DFT results

Calculations on TaNbInGe [P-3m1] with DFT-PBEsol yield a density of states within about 0.2 eV of the Fermi energy of 0.709 states/eV per atom.

With DFT-PBEsol, we obtain for PdRhZr4P2 [Pm, no. 6] a density of states within about 0.2 eV of the Fermi energy of 0.677 states/eV per atom.

With hybrid DFT (HSE06), we obtain for Fe2Te3 [R-3, no. 148] a density of states within about 0.2 eV of the Fermi energy of 0.306 states/eV per atom, a spin polarisation in the vicinity of the Fermi level of 33.81 % and a largest local spin magnetic moment μ_spin of 2.839 μB.

With r2SCAN+D3(BJ)+SOC, we obtain for 1T-TiSe2 (at 0.5 GPa) a density of states within about 0.2 eV of the Fermi energy of 0.234 states/eV per atom.

Calculations on GaNi2Ca [P6_3/mmc, no. 194] with DFT-PBEsol yield a density of states within about 0.2 eV of the Fermi energy of 0.619 states/eV per atom, a GH of 34.64 GPa, a Hill Young's modulus EH of 89.58 GPa, a single-crystal elastic constant C11 of 182.2 GPa, a single-crystal elastic constant C12 of 80.01 GPa and a single-crystal elastic constant C13 of 22.07 GPa.

Calculations on MnTiTe4 [C2/m, no. 12] (under biaxial strain of +1.6% in the (100) plane) with hybrid DFT (HSE06) yield a density of states within about 0.2 eV of the Fermi energy of 0.306 states/eV per atom, a spin polarisation in the vicinity of the Fermi level of 51.86 % and a largest local spin magnetic moment μ_spin of 4.029 μB.

With HSEsol, we obtain for Al2Ti [Cmcm, no. 63] (cell parameters taken from TiSi2) a density of states within about 0.2 eV of the Fermi energy of 0.395 states/eV per atom.

With optB88-vdW, we obtain for SnCuPd2 [P4/mmm, no. 123] (at 6 GPa) a density of states within about 0.2 eV of the Fermi energy of 0.406 states/eV per atom and a mean Fermi speed of 6.799 10⁵ m/s.